Simulation summary

We ran HSE06 on NaLi2V3O6 [Cm] and found that its computed E_gap is 1.5 eV.
When Na2AlH5 [P4/mmm] is calculated with PBEsol+D3(BJ), the volume is 11 A^3/atom.
When Sr5MgS6 [C2/m] (+2.4% uniaxial strain along [010]) is calculated with DD-r²SCANH, the computed E_gap is 4.3 eV.
We ran LDA on WPtNi2 [I-4m2] and found that its density of states within about 0.2 eV of the Fermi energy is 0.650 states/eV per atom and its mean Fermi velocity ⟨v_F⟩ is 3.174 10⁵ m/s.